HfTi3Si4 (No. 31), ordered, space group Pmn21, 20% unlike pairs | r²SCAN | density of states within about 0.4 eV of the Fermi energy: 0.347 states/eV per atom | energy relative to the P21/m ordering with 30% unlike pairs: -6.381 meV/atom
CrTi4NbN6 (No. 164), uniaxial strain ε = +1% along [0001] | LAK | density of states within about 0.4 eV of the Fermi energy: 0.373 states/eV per atom | spin polarization near the Fermi level: -1.90 % | maximum local spin moment: 2.564 Bohr magnetons
In6N5P (P3m1) | PBE+D3 | density of states within about 0.4 eV of the Fermi energy: 0.072 states/eV per atom
TaNbMo2C2 (No. 156), ordered, space group P3m1, 30% unlike pairs | GGA-PBEsol | density of states within about 0.4 eV of the Fermi energy: 0.379 states/eV per atom
β-silver telluride (No. 14), +4.5% [010]/[100] shear strain | r2SCAN+D3(BJ) (remark: doubtful) | density of states within about 0.4 eV of the Fermi energy: 0.041 states/eV per atom
Si3C2Ge (P3m1) | r2SCAN+rVV10 | density of states within about 0.4 eV of the Fermi energy: 0.222 states/eV per atom
Zr5TiN6 (No. 47), -3% equibiaxial strain in (001) | rSCAN | density of states within about 0.4 eV of the Fermi energy: 0.329 states/eV per atom
Ta3NbTi2C6 (No. 5), pressurized to 5 GPa | GGA-PBE | density of states within about 0.4 eV of the Fermi energy: 0.309 states/eV per atom
spinel CuTi2S4, +2% equibiaxial strain in (001) | GGA-PBEsol (remark: doubtful) | density of states within about 0.4 eV of the Fermi energy: 0.480 states/eV per atom
Zr6AlSiC4 (No. 187) | TPSS | density of states within about 0.4 eV of the Fermi energy: 0.291 states/eV per atom
Ta3VS7Se (P3m1), on the lattice of Ta3NbS7Se | PBE+D3(BJ) | density of states within about 0.4 eV of the Fermi energy: 0.628 states/eV per atom | spin polarization near the Fermi level: -8.72 % | maximum local spin moment: 0.677 Bohr magnetons
Hf2Ti5IrSi8 (No. 6), +3.6% equibiaxial strain in (010), other strain components zero | r2SCAN+SOC | density of states within about 0.4 eV of the Fermi energy: 0.485 states/eV per atom
Hf2WMo3N6 (No. 156) | TPSS | density of states within about 0.4 eV of the Fermi energy: 0.357 states/eV per atom
TaV3O8 (No. 65), -1.6% equibiaxial strain in (100) | GGA-PBEsol (remark: doubtful: the average over energy may be far from the value at the Fermi level itself, and can even change the other way) | density of states within about 0.4 eV of the Fermi energy: 0.408 states/eV per atom | spin polarization near the Fermi level: 78.45 %
NbTi3O8 (No. 186) | LAK (remark: doubtful) | density of states within about 0.4 eV of the Fermi energy: 0.320 states/eV per atom
TiNbN2 (No. 123) | GGA-PBE | density of states within about 0.4 eV of the Fermi energy: 0.469 states/eV per atom